DFT results

crystal & symmetry & system & functional & vacuum work function [eV] & measured \\
\hline
cubic Al$_3$Ti(111) surface & - & 4.6 Å thick film & LDA & 4.53 & - \\
FeB(100) surface & Cmcm & 8.5 Å thick film & LDA & 4.82 & FeB (Pnma): work function 3.6 eV \\